Computed values

Q: What does RPBE give for P substitution for Ni at the (011) TB in MnP-type NiSi (one segregated atom for every 0.66 nm² of boundary) (remark: not checked against measurements)?
A: The Rice-Wang change in work of separation per solute atom, solute at its most stable site on either fracture surface (negative if embrittling) is -1.65 eV.

Q: What does rev-vdW-DF2//r²SCAN+rVV10 give for the etch step *Al + *NH2 + HF(g) + H2O(g) → *Al-F + H2O(g) + NH3(g) (HF turning NH2 into NH3, with H2O as the proton's relay) on slab of AlN(10-10) with one NH2 adsorbed at each top-layer Al site and one H at each top-layer N site (A_cell = 0.93 nm²) (remark: not checked against measurements)?
A: The activation barrier (from an intermediate) is 0.40 eV, the ΔE‡ measured from the separated reactants is -1.16 eV and the E(TS) − E(adsorbed products) is 0.26 eV.

Task: estimate the LAK on r²SCAN geometries result for a Zn atom (bonded to 5 O; 2.55 Å from the defect) at interstitial H (charge +1; as a hydroxyl; nearest metals Zn at 2.5 Å, In at 2.7 Å, Zn at 2.7 Å, In at 2.8 Å and Zn at 2.8 Å) in amorphous In-Ga-Zn oxide (In:Ga:Zn = 3:1:1) (remark: such values missed their lab check; a learned potential made the glass).
Answer: QCC C_Q for Zn-67 -11.5 MHz

Q: What does optB88-vdW//r²SCAN+rVV10 give for the reaction MoO2(acac)2 → C10H13MoO6* + H* (by C-H scission; MoO2(acac)2 = bis(acetylacetonato)dioxomolybdenum) at a full inhibitor layer of acetic acid (bound by AcOH → C2H3O* + O* + ½ H2; 3.9 per nm²) on clean Mo(110) (in-plane cell area 1.54 nm²) (remark: not checked against measurements)?
A: The transition-state energy referenced to the reactants at infinite separation is 0.58 eV, the activation barrier relative to the adsorbed state is 3.32 eV, the inhibitor-induced shift in transition-state energy (inhibited minus uninhibited surface, each at its best site) is 6.32 eV and the reaction energy to the adsorbed products, relative to the separated reactants is 0.04 eV.

Q: What does harmonic transition-state theory on optB88-vdW//rev-vdW-DF2 give for the reaction AlH2(N(CH3)3)* → AlH(N(CH3)3)* + H* on Ru(0001) (remark: the same calculation in rev-vdW-DF2 missed its lab check on barriers)?
A: The log10 k_f(200 °C) in s⁻¹ is 12.6, the log10 k_f(300 °C) in s⁻¹ is 12.8, the log10 k_f(400 °C) in s⁻¹ is 12.9 and the lg(k_rev/s⁻¹) at 300 °C, site-normalised, unit coverages is 12.6.

Q: What does r2SCAN give for an O atom (bonded to 2 Ga and 2 Zn; to 2 Ga and 1 Zn without the defect; 3.70 Å from the defect) at an O vacancy holding one H (charge -1; as H on metal; the missing O was bonded to 2 Ga and 1 Zn; nearest metals Ga at 1.2 Å, Ga at 1.8 Å, Zn at 2.5 Å, Ga at 3.3 Å and Ga at 3.3 Å) in amorphous Ga-Zn oxide (Ga:Zn = 5:1) (remark: such values missed their lab check; a learned potential made the glass; metals trap two of the electrons, and in HSE06 such forms are almost never as stable as charge +1)?
A: The electric quadrupole coupling constant C_Q of the O-17 nucleus is -2.33 MHz and the η_Q is 0.71.

Q: What does r²SCAN+rVV10 give for Hf0.5Zr0.5O2 in the tetragonal P42/nmc structure with Mg replacing 3.12% of the cations, charge-balanced by vacancies on 1.56% of the O sites (lattice-matched to the polar phase's (111) plane under 0% biaxial strain, own minimum-energy orientation, cation disorder from a single Zr16Hf15MgO63 SQS) (remark: this method missed its lab check)?
A: The orientationally averaged static dielectric constant, clamped cell is 55.5, the out-of-plane static permittivity at fixed strain, fourfold axis about 55° from the film normal is 61.3, the smallest principal component of the clamped static dielectric tensor is 18.9, the intermediate principal value of the clamped static dielectric tensor is 65.1 and the highest principal component of the static clamped-strain permittivity is 82.6.

Task: estimate the r²SCAN+rVV10 result for a Fe dopant on an Al site in B3 aluminum antimonide.
Answer: d_min(Fe–Sb), q = 0 2.62 Å, off-center distance of the Fe dopant, charge state 0 0.06 Å, d_min(Fe–Sb), q = -1 2.61 Å, off-center distance of the Fe dopant, charge state -1 0.06 Å, d_min(Fe–Sb), q = -2 2.55 Å and off-center distance of the Fe dopant, charge state -2 0.02 Å

Task: estimate the rev-vdW-DF2 result for antiparallel bilayer SnSe2 halfway between the AbC AcB and AbC BaC stackings (site order bottom to top, uppercase = anion, symmetric double-gate doping, T_el = 300 K, fixed ions) (remark: not checked against measurements).
Answer: electronic free energy relative to AbC AcB stacking with 3×10¹³ holes per cm² 26.18 meV per unit cell, electronic free energy relative to AbC AcB stacking with 1×10¹³ holes per cm² 26.05 meV per unit cell, electronic free energy relative to AbC AcB stacking with 0.3×10¹³ holes per cm² 25.95 meV per unit cell, electronic free energy relative to AbC AcB stacking with no carriers 25.89 meV per unit cell, electronic free energy relative to AbC AcB stacking with 0.3×10¹³ electrons per cm² 25.34 meV per unit cell and electronic free energy relative to AbC AcB stacking with 1×10¹³ electrons per cm² 24.20 meV per unit cell

Q: What does optB88-vdW//rev-vdW-DF2 give for SiF3I on Si-terminated TaSi2(10-12) (remark: the same calculation in rev-vdW-DF2 missed its lab check)?
A: The adsorption energy, with more negative values meaning stronger binding is -0.44 eV and the formation energy with HF(g), SiH4(g), HI(g) and H2(g) as reference species is -5.03 eV.

Task: estimate the DD-RSH-CAM result for Ti on Zr's site in HfZrO4 in P-1 (an ordered alloy) (remark: this method missed its lab check on levels).
Answer: PL band width W(300 K) for hole capture by the -1 state 0.72 eV

Q: What does r2SCAN give for an In atom (neighbours O at 2.11, 2.12, 2.14, 2.19, 2.23 and 2.52 Å; nearest metal Zn at 3.21 Å; 2.56 Å from the defect) at interstitial H (charge 0; as H on metal; nearest metals Zn at 1.8 Å, Zn at 2.1 Å, In at 2.6 Å, Zn at 2.8 Å and In at 3.1 Å) in InGaZnO4 quenched into the amorphous state at 3 K ps⁻¹ (remark: a learned potential made the glass; the structure isn't a minimum in HSE06; this method's Ga and In couplings were 30 to 70% too small in two measured radicals; the isotropic part lacks core polarization; this form is never the stable one in HSE06)?
A: The isotropic part of the ¹¹⁵In hyperfine tensor is -74.5 MHz, the smallest-magnitude eigenvalue of the In-115 hyperfine matrix is -72.6 MHz, the intermediate-magnitude principal value of the ¹¹⁵In hyperfine tensor is -74.1 MHz and the principal ¹¹⁵In hyperfine coupling constant of greatest magnitude is -76.9 MHz.

Q: What does transition-state theory on r²SCAN+rVV10 give for the reaction Si-N + NH3 → Si-NH2 + H-N of one molecule with one Si-N bond in hydrogenated amorphous silicon nitride (SiN:H) with 20% H (modelled as Si44N62H26) (at one 1.79 Å bond picked for a low transition state and for a low product, with the attacked Si bonded to 1 H and 3 N, and the leaving N to 1 H and 2 Si at angles of 109° and 136° to the bond) (remark: not checked against measurements; the glass is a bond-switching model; no tunnelling or back reaction)?
A: The base-10 logarithm of the ZPE-inclusive rate prefactor in s⁻¹ at 25 °C is 13.7, the log10 of the rate constant in s⁻¹ from the pre-reaction complex at 400 °C is 7.6, the base-10 logarithm of the ZPE-inclusive rate prefactor in s⁻¹ at 400 °C is 12.6, the log10 of the rate constant in s⁻¹ from the pre-reaction complex at 900 °C is 9.4 and the base-10 logarithm of the ZPE-inclusive rate prefactor in s⁻¹ at 900 °C is 12.3.

Task: estimate the r²SCAN+rVV10 result for a single Ru adatom on Ta(110) with W in a quarter of its top layer (remark: this method missed its lab check on metal adatoms; the added element's arrangement is assumed).
Answer: atomic adsorption energy with respect to the isolated atom (negative means binding) -6.988 eV

Q: What does ωB97M-V//r²SCAN+rVV10 give for the reaction [C2H3O2]* + Ru(cymene)(chd) → [C2H3O2]Ru(cymene)* + chd (Ru(cymene)(chd) = (1,3-cyclohexadiene)(p-cymene)ruthenium) at a full inhibitor layer of acetic acid (bound by AcOH + NH2* → C2H3O2* + NH3; 4.3 per nm²), less one molecule per cell, on non-crystalline Si3N4 with 4.3 surface NH2 and 4.3 surface NH per square nanometer (in-plane cell area 1.16 nm²) (remark: not checked against measurements; from a constrained structure, not a true saddle; its edge-sharing tetrahedra may be unusually reactive; one patch of a glass that a learned potential made; the slab has a lower form; the true top may be higher)?
A: The transition-state energy referenced to the reactants at infinite separation is 2.24 eV and the activation barrier relative to the adsorbed state is 3.51 eV.

Q: What does r2SCAN give for a freestanding NW (wire axis ∥ [100], D = 1.21 nm) of NbP (niobium phosphide) in I4_1md (24-atom Nb12P12 repeat unit)?
A: The fraction of bulk bonds broken in the ideal cut (bond cutoff 3.06 Å) is 18 % and the fraction of atoms with CN < CN_bulk in the ideal bulk-truncated structure is 50 %.

Task: estimate the rev-vdW-DF2 result for Ni(tmeda)Cl2 adsorbed on Al/Ni-terminated NiAl(110) precovered with 6.1 Cl per nm² (1.64 nm² cell, tmeda: tetramethylethylenediamine) (remark: the search may have missed a lower arrangement of the layer).
Answer: shortest adsorbate-to-substrate Cl–Al bond distance 2.33 Å, longest intra-adsorbate Ni-N bond length 2.04 Å, longest intra-adsorbate C-N bond length 1.49 Å, d_C–C of the adsorbed species 1.51 Å and longest intra-adsorbate Ni-Cl bond length 2.28 Å

Task: estimate the r2SCAN result for a Zn atom (bonded to 4 O; 3.73 Å from the defect) at an O vacancy holding one H (charge -1; as H on metal; the missing O was bonded to 3 In; nearest metals In at 2.0 Å, In at 2.0 Å, In at 2.2 Å, In at 3.3 Å and In at 3.8 Å) in amorphous In-Zn oxide (In:Zn = 2:1) (remark: such values missed their lab check; a learned potential made the glass; the structure isn't a minimum in HSE06; it may ionize in a larger cell; metals trap two of the electrons, and in HSE06 such forms are almost never as stable as charge +1; includes a lasting rearrangement of the glass).
Answer: QCC C_Q for Zn-67 27.9 MHz and η_Q 0.50

Q: What does r²SCAN+rVV10 give for single In atom on Se-deficient freestanding monolayer InSe, one Se atom removed from the top surface (as adsorbed, bottom-side approach)?
A: The atoms-in-molecules (AIM) charge on In is 0.66 e, the atomic moment of indium by Hirshfeld analysis is 0.00 μB, the net magnetic moment (spin) is 1 μB and the nearest-neighbour In–Se distance is 3.01 Å.

Q: What does PBEsol on HSE06 geometries give for interstitial Ir in diamond cubic Si in Fd-3m (charge 0, spin 1/2, about Cs symmetry, nucleus: Ir with 6 Si at 2.33 to 2.44 Å, part of the defect, 2.33 Å from the atom with the most spin) (remark: transition-metal guests' couplings missed their lab check; the orbital term is left out, and may be large; the isotropic part lacks core polarization)?
A: The axial ¹⁹³Ir hyperfine coupling b (A∥ = a + 2b) is -2.72 MHz.

Q: What does harmonic transition-state theory on RPBE//rev-vdW-DF2 give for the fragmentation of adsorbed Al(C2H5)2(CH3) into Al(C2H5)2 and CH3 adspecies on Al-terminated Al3Ti(110)?
A: The log10 k_f(200 °C) in s⁻¹ is 12.4, the log10 k_f(300 °C) in s⁻¹ is 12.4, the log10 k_f(400 °C) in s⁻¹ is 12.4, the lg(k_rev/s⁻¹) at 300 °C, site-normalised, unit coverages is 7.8 and the log10 of the probability of reaction per surface impingement from the gas at 300 °C is -7.5.

Task: estimate the r²SCAN+rVV10 result for polar orthorhombic (Pca21) ZrO2 with Lu on 6.25% of the cation sites and Ta on 6.25% of the cation sites (zero stress, one Zr28Lu2Ta2O64 special quasirandom structure (SQS)).
Answer: cell volume normalized per cation site 33.87 Å^3 and d_polar, anion average, referenced to fluorite sites 0.287 Å

Q: What does LDA give for wz-AlN with a cation-site Lu concentration of 16.7% ((0001) film, ε_xx = ε_yy = 0%, single SQS cell (Al40Lu8N48)) (remark: not checked against measurements)?
A: The ε_11^S (static, ⊥ c) is 8.92 and the static relative permittivity ε_r along c at constant strain is 11.11.

Q: What does ωB97M-V/SMD//B3LYP-D4 give for the splitting of the silicon model compound Si(SiH3)2(OH)-SiH3 at the Si-Si bond by HF in water (no further explicit waters, etchant at 1 mol/L, direct path with no adduct) (remark: this method missed its lab check)?
A: The electronic energy of the entrance-channel complex relative to the separated-reactant asymptote is -29.8 kJ mol⁻¹, the electronic energy of the transition state relative to the separated reactants (Si-F forms, Si-Si breaks and H transfer) is 129.7 kJ/mol and the electronic energy of the exit-channel complex relative to the separated-reactant asymptote is -138.1 kJ mol⁻¹.

Q: What does PBEsol on HSE06 geometries give for a vacancy of Sn in rutile SnO2 in P42/mnm (charge -3, spin 1/2, about C1 symmetry, nucleus: Sn with 6 O at 1.96 to 2.11 Å, 3.84 Å from the atom with the most spin)?
A: The net spin within the atom's Voronoi cell is -0.001 electrons.

Task: estimate the PBE0-D3(BJ)//ωB97X-D3(BJ) result for the gas-phase dissociative electron attachment e⁻ + GaMe3(PH3) → GaMe2(PH3)⁻ + CH3 (remark: not checked against measurements).
Answer: minimum energy thermochemically required for the reaction at 0 K 2.40 eV

Q: What does r²SCAN-D4//PBE0-D3(BJ) give for the gas-phase reaction Ge(OtBu)4 + NH3 → Ge(NH2)(OtBu)3 + tBuOH (remark: not checked against measurements)?
A: The reaction enthalpy at 298 K is 35.0 kJ mol⁻¹.

Task: estimate the HISS result for a Si dangling bond (backed by two Si and one O) near the interface of HfO2/SiO2 on Si(001) (0.5 Å into the Si from interface 4, the lower (001) face of Si against SiO2, total charge +1, reaction: Si-F → bare Si + F in a nearby bond) (remark: one path at one site in one model; not checked against measurements).
Answer: E_a,rev 1.37 eV

Task: estimate the r²SCAN-D4//ωB97X-D3(BJ) result for gaseous WSCl2 (name: dichlorosulfidotungsten) (remark: not checked against measurements; a ground state's spin is unsure).
Answer: ionization energy without geometry relaxation 8.40 eV, IE_ad 8.16 eV, vertical electron affinity (VEA) 1.84 eV, electron affinity (adiabatic) 1.90 eV and anion vertical electron detachment energy (VEDE) 1.97 eV

Q: What does r²SCAN+rVV10 give for the ligand transfer O* + SOCl2 → O-SOCl* + Cl*, which hands Cl to a top Hf atom (originally bonded to 5 O) on amorphous HfO2 at zero adsorbate coverage (1.19 nm² slab cell) (remark: one patch of a glass that a learned potential made)?
A: The bond length of the newly formed Cl–Hf bond in the product state is 2.38 Å and the bond length of the newly formed S–O bond in the product state is 1.53 Å.

Task: estimate the PBEsol on rescaled r²SCAN geometries result for F at a vacancy trap site in Ir (iridium) in Fm-3m (vacancies in thermal equilibrium, HF and H2 partial pressures of 1 bar each, neglecting compound formation) (remark: not checked against measurements).
Answer: log10 of the fluorine solubility (atoms per host atom) at 100 °C -67.6, log10 of the fluorine solubility (atoms per host atom) at 400 °C -38.9 and log10 of the fluorine solubility (atoms per host atom) at 800 °C -25.5

Task: estimate the r²SCAN ΔSCF on r²SCAN+rVV10 geometries result for an I atom (bonded to 3 Cu of the surface; one of 4 alike) of reacted SnI4 (split into I2Sn (on Cu) and 2 × I (on Cu)) on clean Cu(111) (surface coverage 1.14 nm⁻²) (remark: not checked against measurements; other products may be lower).
Answer: ΔE_B(I 3d5/2) relative to Sn-bonded I in SnI4 gas with the surface's pre-adsorption work function added -2.09 eV, initial-state I 3d5/2 chemical shift referenced to Sn-bonded I in the free SnI4 molecule, after adding the surface's pre-adsorption work function 0.32 eV and screening term in ΔE_B(I 3d5/2) relative to Sn-bound I in SnI4(g), with the adsorbate-free work function φ added to the Fermi-referenced E_B -2.41 eV